Computed values

r²SCAN predicts that base-centered orthorhombic (BCO) NiTi (-0.5% biaxial strain in the (001) plane) has a longest center-to-vertex distance in the Ni coordination polyhedron of 2.883 Å and a lattice strain perpendicular to the (001) planes of 0.572 %. r²SCAN predicts that NiCuAl (No. 63) has a longest center-to-vertex distance in the Ni coordination polyhedron of 3.066 Å. r²SCAN predicts that NbNi2 (No. 63) (+0.8% biaxial strain in the (001) plane) has a longest center-to-vertex distance in the Ni coordination polyhedron of 2.935 Å and a lattice strain perpendicular to the (001) planes of -0.749 %. r²SCAN gives Sc2Ni2Si (No. 71) a longest center-to-vertex distance in the Ni coordination polyhedron of 2.770 Å. r²SCAN gives IrNi5 (Cmmm) a longest center-to-vertex distance in the Ni coordination polyhedron of 2.548 Å. r²SCAN gives B31 nickel monosilicide (+1% uniaxial strain along [100]) a longest center-to-vertex distance in the Ni coordination polyhedron of 2.683 Å and an average lateral strain of -0.313 %.